Computed values

When tetragonal GdMoO₄ (I4₁/amd, tetragonal) is calculated with hybrid DFT (HSE06) (remark: doubtful), the calculated band gap is 1.4 eV.
When rhombohedral SiGeSb₂Se₆ (R-3, rhombohedral) (R-3 order with 0% unlike pairs) is calculated with revPBE0, the calculated band gap is 1.6 eV.
When tetragonal YFeCd₅ (P4/mmm, tetragonal) (-1.6% biaxial strain in the (110) plane) is calculated with hybrid DFT (HSE06) (remark: not the ground state), the calculated band gap is 0.0 eV.
When tetragonal WOs₂Ni (P4/mmm, tetragonal) (on the lattice of WFe2Ni) is calculated with DFT (PBEsol), the calculated band gap is 0.0 eV.
We ran DFT (LDA) on triclinic Mg₄Sn₃GeAs₈ (P1, triclinic) (+2% uniaxial strain along [001], other dimensions held) and found that its calculated band gap is 0.4 eV.
When Ti2CuAl2 (R3m) (+1% uniaxial strain along [0001]) is calculated with DFT (PBEsol), the calculated band gap is 0.0 eV.
When monoclinic Ga₂As₂Se₃Te₃ (P2/m, monoclinic) is calculated with DFT (LDA), the calculated band gap is 0.0 eV.
We ran hybrid DFT (HSE06) on B2 VRu (Pm-3m) (+1.2% uniaxial strain along [111]) and found that its calculated band gap is 0.0 eV. Experiment gives unstrained VRu (CsCl type, Pm-3m) a band gap of 0 eV (a metal, no gap).
When Sn4ZnSe2Te3 (R3m) is calculated with GW (G0W0@r2SCAN), the calculated band gap is 0.4 eV.
When Ga2NP (R3m) (at 8 GPa) is calculated with hybrid DFT (HSE06), the calculated band gap is 0.0 eV.
When Ba2MgUO6 (Fm-3m) is calculated with hybrid DFT (HSE06), the calculated band gap is 3.9 eV.
When Bi2LaInO6 (R3) is calculated with r2SCAN+rVV10, the calculated band gap is 3.4 eV.